Calculated properties

SnGeSeTe (space group Pmmm), at 1 GPa by r2SCAN-L => volume 27.0 Å³ per atom
Cd3SSe6Zn4 (space group Cm), uniaxial strain ε = +0.75% along [010] by Stillinger-Weber (force field) => energy relative to the unstrained cell 0.386 meV/atom, uniaxial stress, positive in tension 0.672 GPa